Y-site Pb in cubic yttrium sesquioxide (on the 8a site with 6 O neighbours at a mean 2.28 Å) was studied in DFT-r2SCAN, where its nearest-neighbour Pb–O distance, charge state +1 equals 2.21 Å, its displacement of Pb from the lattice site in charge state +1 equals 0.00 Å, its nearest-neighbour Pb–O distance, charge state -2 equals 2.51 Å, its displacement of Pb from the lattice site in charge state -2 equals 0.33 Å, its nearest-neighbour Pb–O distance, charge state -3 equals 2.48 Å and its displacement of Pb from the lattice site in charge state -3 equals 0.61 Å.
Within DFT-HSE06, Ti-site Pb in rutile titanium(IV) oxide (remark: this charge state isn't settled) is found to have a nearest-neighbour Pb–O distance, charge state +2 of 2.08 Å, a displacement of Pb from the lattice site in charge state +2 of 0.10 Å, a nearest-neighbour Pb–O distance, charge state 0 of 2.10 Å, a displacement of Pb from the lattice site in charge state 0 of 0.00 Å, a nearest-neighbour Pb–O distance, charge state -2 of 2.25 Å and a displacement of Pb from the lattice site in charge state -2 of 0.00 Å.
Within DFT-HSE06, Pb on Zn's site in ZnInGaO4 in R3m is found to have a nearest-neighbour Pb–O distance, charge state +2 of 2.05 Å, a displacement of Pb from the lattice site in charge state +2 of 0.04 Å, a nearest-neighbour Pb–O distance, charge state +1 of 2.15 Å, a displacement of Pb from the lattice site in charge state +1 of 0.04 Å, a nearest-neighbour Pb–O distance, charge state 0 of 2.26 Å and a displacement of Pb from the lattice site in charge state 0 of 0.12 Å.
Within DFT-r2SCAN, Zr-site Pb in hafnium zirconate in Cmmm is found to have a nearest-neighbour Pb–O distance, charge state 0 of 2.14 Å and a displacement of Pb from the lattice site in charge state 0 of 0.00 Å.
Zr-site Pb in zirconium(IV) oxide in Pca21 was studied in DFT-HSE06 (remark: this charge state isn't settled), where its nearest-neighbour Pb–O distance, charge state +2 equals 2.06 Å, its displacement of Pb from the lattice site in charge state +2 equals 0.14 Å, its nearest-neighbour Pb–O distance, charge state 0 equals 2.09 Å, its displacement of Pb from the lattice site in charge state 0 equals 0.05 Å, its nearest-neighbour Pb–O distance, charge state -2 equals 2.26 Å and its displacement of Pb from the lattice site in charge state -2 equals 0.12 Å.